HSE06-D3(BJ)//r2SCAN+rVV10 with a ωB97M-V cluster correction run on SiO2(101) surface in the α-cristobalite phase with a silanol number of 4.9 OH/nm² (single silanols), etch step (*NH)SiF(CH3)2 + HF(g) + H2O(g) → *NH2 + H2O(g) + SiF2(CH3)2(g) (HF breaking the last Si-N back bond, with H2O as the proton's relay), 1.63 nm² supercell (remark: r2SCAN+rVV10 missed its lab check on barriers; a higher saddle may lie on the way) finished: E(TS) − E(adsorbed reactants) = 0.77 eV, relative TS energy (separated reactants = 0) = -0.47 eV, ΔE‡_rev (adsorbed products → TS) = 0.96 eV, overall E_a (max. rise from any state to a later one, incl. desorption) = 0.95 eV
HSE06-D3(BJ)//r2SCAN+rVV10 with a CCSD(T) cluster correction run on Si(111), with one Cl on each top Si atom, etch step (*Si)3SiCl + H2O(g) → (*Si)2SiCl(OH) + *SiH (H2O breaking the Si-Si back bond), 1.15 nm² cell (remark: r2SCAN+rVV10 missed its lab check on barriers) finished: E(TS) − E(adsorbed reactants) = 2.50 eV, relative TS energy (separated reactants = 0) = 2.41 eV, reverse barrier = 1.91 eV, E_a,overall (largest value of later-state energy minus earlier-state energy) = 2.50 eV
HSE06-D3(BJ)//r2SCAN+rVV10 run on pristine amorphous HfO2 surface, etch step Br2(g) → Br (on 1 Hf and 1 O) + Br (on 1 Hf) (Br2 breaking its Br-Br bond), surface unit cell of 1.19 nm² (remark: not checked against measurements; a lower path may exist; one patch of a glass that a learned potential made) finished: E_a from the initial state of the path = 0.07 eV, transition-state energy vs. reactants at infinite separation = -0.99 eV, reverse barrier = 0.25 eV, overall barrier height, max(E_j − E_i) for state j after state i = 0.07 eV
r2SCAN+rVV10 run on amorphous phase of CaMgSi2O6, reaction Si-O + NH3 → Si-NH2 + H-O of one molecule with one Si-O bond, at one 1.62 Å bond picked for a low transition state, with the attacked Si bonded to 4 O, and the leaving O to 1 Si, 2 Mg and 1 Ca at angles of 77°, 96° and 147° to the bond (remark: barely checked against measurements; a learned potential made the glass; other bonds change too; probably about 0.2 eV too low, to judge by coupled cluster on molecules; the search is unsure in glasses with a metal; the highest of 3 saddles; includes the molecule's move from another atom, where it may react more easily; the attacked bond doesn't fully break) finished: barrier height from the molecule's lowest-energy configuration adjacent to the bond = 1.55 eV
r2SCAN+rVV10 run on amorphous ZrSiO4, reaction Zr-O + NH3 → Zr-NH2 + H-O of one molecule with one Zr-O bond, at one 2.24 Å bond picked as typical, with the attacked Zr bonded to 6 O, and the leaving O to 1 Si and 2 Zr at angles of 106° and 129° to the bond (remark: barely checked against measurements; a learned potential made the glass; other bonds change too; probably about 0.2 eV too low, to judge by coupled cluster on molecules; the search is unsure in glasses with a metal; includes the molecule's move from another atom, where it may react more easily; the attacked bond doesn't fully break) finished: barrier height from the molecule's lowest-energy configuration adjacent to the bond = 3.53 eV
r2SCAN+rVV10 run on Ge(100)-(2×1), with one OH and one H on each dimer, and every OH on the same side of the row, reaction O-H* + SiH2Cl2 → O-SiH2Cl* + HCl (first ligand exchange), 1.28 nm² cell (remark: this method missed its lab check on barriers) finished: surface reaction barrier from the adsorbed reactant, E_act = 0.23 eV, saddle-point energy relative to the separated reactants = -0.32 eV, ΔE‡_rev (adsorbed products) = 0.48 eV, effective energy barrier including the desorption step (largest climb from any state to any later state) = 0.47 eV
HSE06-D3(BJ)//r2SCAN+rVV10 run on fluorine-passivated wurtzite ZnO(10-10) with 11.9 fluorine atoms per nm², ligand transfer F* + CH3COCl → Cl* + CH3COF, which hands Cl to a top Zn atom (originally bonded to 4 F and 1 O), surface unit cell of 1.34 nm² (remark: r2SCAN+rVV10 missed its lab check on barriers; a higher saddle may lie on the way; other bonds change too; the barrier may be largely the molecule's release from another site; the surface is metastable, as it has a lower form) finished: forward activation barrier starting from the adsorbed reactant = 0.58 eV
ωB97M-V//r2SCAN+rVV10 run on clean (111)A surface of InP with 2×2 reconstruction, reaction AsH3(g) → AsH2* + H* (dissociative adsorption; AsH2 goes to the In atom and H to the P atom) at two bonded surface atoms (bare In and bare P), surface cell area 1.80 nm² (remark: r2SCAN+rVV10 missed its lab check on barriers) finished: surface reaction barrier from the adsorbed reactant, E_act = 1.19 eV, saddle-point energy relative to the separated reactants = 0.80 eV, reverse barrier = 1.66 eV
HSE06-D3(BJ)//r2SCAN+rVV10 run on α-AlF3(01-12), six-coordinated site, ligand transfer F* + SiCl(CH3)3 → Cl* + SiF(CH3)3, which hands Cl to a top Al atom (originally bonded to 6 F), surface unit cell of 1.92 nm² (remark: r2SCAN+rVV10 missed its lab check on barriers; a higher saddle may lie on the way; a lower path may exist; the barrier may be largely the molecule's release from another site) finished: forward activation barrier starting from the adsorbed reactant = 2.08 eV, transition-state energy vs. reactants at infinite separation = 0.99 eV, barrier for the reverse step, starting from the adsorbed products = 1.60 eV
ωB97M-V//r2SCAN+rVV10 run on ScF3(100) at its fivefold site, ligand transfer F* + In(CH3)3 → CH3* + InF(CH3)2, which hands CH3 to a top Sc atom (originally bonded to 5 F), 1.62 nm² cell (remark: r2SCAN+rVV10 missed its lab check on barriers; no saddle was found; the product has a lower form) finished: forward activation barrier starting from the adsorbed reactant = 3.56 eV
RPBE//r2SCAN+rVV10 run on clean (110) surface of GaSb, reaction Bi(CH3)3(g) → Bi(CH3)2* + CH3* (dissociative adsorption; Bi(CH3)2 goes to the Sb atom and CH3 to the Ga atom) at two bonded surface atoms (bare Ga and bare Sb), surface cell area 1.58 nm² (remark: r2SCAN+rVV10 missed its lab check on barriers; a higher saddle may lie on the way) finished: surface reaction barrier from the adsorbed reactant, E_act = 1.27 eV, saddle-point energy relative to the separated reactants = 1.34 eV, reverse barrier = 1.75 eV, overall kinetic barrier (largest cumulative energy climb between any state and a later one) = 1.34 eV
PBE0-D3(BJ) on r2SCAN+rVV10 geometries run on amorphous phase of LaAlO3, reaction Al-O + H2 → Al-H + H-O of one molecule with one Al-O bond, for cleavage of an individual 1.76 Å Al–O bond chosen for a low-lying transition state, target Al bearing 4 O, departing O shared by 1 Al and 3 La at 84°, 123° and 131° to that bond (remark: barely checked against measurements; a learned potential made the glass; other bonds change too; probably about 0.2 eV too low, to judge by coupled cluster on molecules; the search is unsure in glasses with a metal; includes the molecule's move from another atom, where it may react more easily; the attacked bond doesn't fully break; a higher saddle may lie on the way) finished: barrier height from the molecule's lowest-energy configuration adjacent to the bond = 0.84 eV
RPBE//r2SCAN+rVV10 run on H-terminated GaN(0001)-(2×2) with N adatoms, reaction NH2(g) + H* → NH3(g) (abstraction by a radical) at a surface N adatom, surface cell area 1.05 nm² (remark: r2SCAN+rVV10 missed its lab check on barriers; the products lie above the transition state; the saddle covers only part of the step; the saddle may be that of another motion) finished: activation barrier relative to the start of the reaction pathway = 0.27 eV, saddle-point energy relative to the separated reactants = -0.33 eV
r2SCAN+rVV10 run on amorphous InGaZnO4 with 6.9 OH per nm², reaction O-H* + O-TiCl3* → (O)2TiCl2* + HCl (later ligand exchange; following O-H* + TiCl4 → O-TiCl3* + HCl; the grafted Ti is bonded to one O and one OH of the surface), 1.16 nm² cell (remark: this method missed its lab check on barriers; one patch of a glass that a learned potential made) finished: activation energy = 0.74 eV, ΔE‡_rev (adsorbed products → TS) = 0.23 eV, overall E_a (max. rise from any state to a later state, incl. desorption) = 0.91 eV
r2SCAN+rVV10 run on β-Si3N4(0001) terminated with 6.0 NH2 and 6.0 NH groups per nm², reaction Al-N-H* + TiCl4 → Al-N-TiCl3* + HCl (next cycle's ligand exchange; following N-H* + AlMe3 → N-AlMe2* + CH4 and then N-AlMe2* + NH3 → N-AlMe(NH2)* + CH4 and then N-AlMe(NH2)* + NH3 → N-Al(NH2)2* + CH4; the grafted Al is bonded to one N and two NH2 of the surface), 1.50 nm² surface cell (remark: this method missed its lab check on barriers) finished: E(TS) − E(adsorbed reactants) = 1.14 eV, relative energy of the TS (separated reactants = 0) = -0.98 eV, ΔE‡_rev (adsorbed products → TS) = 0.24 eV, overall E_a (max. rise from any state to a later state, incl. desorption) = 1.27 eV
RPBE//r2SCAN+rVV10 run on LiF(100), ligand transfer F* + SiHCl(CH3)2 → H* + SiFCl(CH3)2, which hands H to a top Li atom (originally bonded to 5 F), surface unit cell of 1.18 nm² (remark: r2SCAN+rVV10 missed its lab check on barriers; a lower path may exist; a surface atom is also pulled from its site; the saddle may be that of another motion) finished: forward activation barrier starting from the adsorbed reactant = 2.73 eV, transition-state energy vs. reactants at infinite separation = 2.97 eV, barrier for the reverse step, starting from the adsorbed products = 0.18 eV
RPBE//r2SCAN+rVV10 run on otherwise H-covered Si(001)-2×1, with its top layer of Ge, reaction Ga(C2H5)2* → GaH(C2H5)* + C2H4(g) (β-hydride elimination; the group's β H atom goes to the Ga atom that bore the alkyl) at the two atoms of one dimer (Ge-Ga(C2H5)2 and Ge-H), 2.36 nm² surface cell (remark: not checked against measurements) finished: activation energy = 1.36 eV, ΔE‡_rev (adsorbed products → TS) = 0.41 eV, overall E_a (max. rise from any state to a later state, incl. desorption) = 1.36 eV
HSE06-D3(BJ)//r2SCAN+rVV10 run on clean (10-10) surface of InN, reaction C3H8(g) → CH(CH3)2* + H* (dissociative adsorption; CH(CH3)2 goes to the In atom and H to the N atom) at two top atoms that face each other across a trough (bare In and bare N), surface cell area 1.61 nm² (remark: r2SCAN+rVV10 missed its lab check on barriers) finished: surface reaction barrier from the adsorbed reactant, E_act = 0.84 eV, saddle-point energy relative to the separated reactants = 0.30 eV, reverse barrier = 1.63 eV, overall kinetic barrier (largest cumulative energy climb between any state and a later one) = 0.84 eV
rev-vdW-DF2 on r2SCAN+rVV10 geometries run on amorphous silicon oxycarbide with 9% C and no H (modelled as Si42C10O64), reaction Si-O + CH3OH → Si-OCH3 + H-O of one molecule with one Si-O bond, at one 1.67 Å bond picked as typical, with the attacked Si bonded to 3 O and 1 C, and the leaving O to 2 Si at an angle of 131° to the bond (remark: barely checked against measurements; the glass is a bond-switching model; other bonds change too; probably about 0.2 eV too low, to judge by coupled cluster on molecules; includes the molecule's move from another atom, where it may react more easily) finished: barrier height from the molecule's lowest-energy configuration adjacent to the bond = 2.59 eV
RPBE//r2SCAN+rVV10 run on zinc-blende ZnS(110), with one H2S for each top Zn, a third of them split into SH and H, etch step *Zn + *SH + HCl(g) + H2O(g) → *Zn-Cl + H2O(g) + H2S(g) (HCl turning SH into H2S, with H2O as the proton's relay), 1.22 nm² cell (remark: not checked against measurements; the reference surface relaxed to a lower form) finished: forward activation barrier starting from the adsorbed reactant = 0.46 eV, transition-state energy vs. reactants at infinite separation = 0.33 eV, backward barrier from an intermediate = 0.16 eV
r2SCAN+rVV10 run on amorphous phase of Al3O3N, reaction Al-N + H2 → Al-H + H-N of one molecule with one Al-N bond, at the bond with the lowest-energy activated complex found (remark: barely checked against measurements; a learned potential made the glass; probably about 0.2 eV too low, to judge by coupled cluster on molecules; the search is unsure in glasses with a metal) finished: barrier height from the molecule's lowest-energy configuration adjacent to the bond = 0.56 eV
HSE06-D3(BJ)//r2SCAN+rVV10 run on diamond(100)-(2×1) with each dimer atom capped by one F, etch step (*C)2(*CF)CF + HF(g) → (*C)(*CF)CF2 + *CH (HF breaking the C-C back bond), 1.01 nm² supercell (remark: r2SCAN+rVV10 missed its lab check on barriers) finished: E(TS) − E(adsorbed reactants) = 7.29 eV, relative TS energy (separated reactants = 0) = 7.23 eV, reverse barrier = 2.33 eV, E_a,overall (largest value of later-state energy minus earlier-state energy) = 7.29 eV
rev-vdW-DF2//r2SCAN+rVV10 run on clean (110) surface of InSb, reaction GaCl3(g) → GaCl2* + Cl* (dissociative adsorption; GaCl2 goes to the Sb atom and Cl to the In atom) at two bonded surface atoms (bare In and bare Sb), surface cell area 1.80 nm² (remark: r2SCAN+rVV10 missed its lab check on barriers) finished: surface reaction barrier from the adsorbed reactant, E_act = 0.79 eV, saddle-point energy relative to the separated reactants = -1.08 eV, reverse barrier = 0.42 eV
r2SCAN+rVV10 run on ZnF2(110), ligand transfer F* + Si(CH3)3(NMe2) → NMe2* + SiF(CH3)3, which hands NMe2 to a top Zn atom (originally bonded to 5 F), surface unit cell of 1.65 nm² (remark: this method missed its lab check on barriers; a lower path may exist) finished: forward activation barrier starting from the adsorbed reactant = 1.44 eV, transition-state energy vs. reactants at infinite separation = -0.26 eV, barrier for the reverse step, starting from the adsorbed products = 0.30 eV, overall activation barrier including product desorption (maximum energy increase from any state to a subsequent one) = 1.74 eV